Simulation summary

According to r²SCAN+rVV10, the reaction Al-O + H2 → Al-H + H-O of one molecule with one Al-O bond in amorphous-phase Zr2Al2O7 (at one 1.81 Å bond picked for a low product, with the attacked Al bonded to 5 O, and the leaving O to 2 Al and 1 Zr at angles of 104° and 136° to the bond, with the molecule beside it, before it reacts) (remark: a learned potential made the glass) has a QTAIM charge of the attacked Al center of 2.50 e, a net Bader charge on the departing O of -1.55 e, a net Bader charge on the reacting molecule's attacking H of 0.08 e and an AIM charge on the hydrogen atom being transferred of -0.15 e.

According to r²SCAN+rVV10, the reaction Al-N + H2 → Al-H + H-N of one molecule with one Al-N bond in amorphous Al3O3N (at one 1.89 Å bond picked as typical, with the attacked Al bonded to 1 O and 3 N, and the leaving N to 4 Al at angles of 82°, 88° and 114° to the bond, at the transition state) (remark: a learned potential made the glass; other bonds change too; the attacked bond doesn't fully break) has a QTAIM charge of the attacked Al center of 2.42 e, a net Bader charge on the departing N of -2.17 e, a net Bader charge on the reacting molecule's attacking H of -0.64 e and an AIM charge on the hydrogen atom being transferred of 0.36 e.

At the r²SCAN+rVV10 level, the reaction Al-N + CH3OH → Al-OCH3 + H-N of one molecule with one Al-N bond in amorphous-phase AlN (at one 1.9 Å bond picked for a low transition state, with the attacked Al bonded to 4 N, and the leaving N to 5 Al at angles of 85°, 96°, 104° and 133° to the bond, with the molecule beside it, before it reacts) (remark: a learned potential made the glass; other bonds change too) shows a QTAIM charge of the attacked Al center of 2.41 e, a net Bader charge on the departing N of -2.36 e, a q_Bader(O of the molecule) of -1.33 e and an AIM charge on the hydrogen atom being transferred of 0.56 e.

According to r²SCAN+rVV10, the reaction Al-O + H2S → Al-SH + H-O of one molecule with one Al-O bond in amorphous LaAlO3 (at one 1.72 Å bond picked as typical, with the attacked Al bonded to 4 O, and the leaving O to 1 Al and 2 La at angles of 127° and 127° to the bond, in the product) (remark: a learned potential made the glass; other bonds change too; the molecule falls apart with no barrier; the attacked bond doesn't fully break) has a QTAIM charge of the attacked Al center of 2.48 e, a net Bader charge on the departing O of -1.45 e, a q_Bader(S of the molecule) of -0.72 e and an AIM charge on the hydrogen atom being transferred of 0.59 e.